Computed values

CdHg₂ZnS₄ in Cm, no. 8 | PBE | volume 24.9 Å^3/atom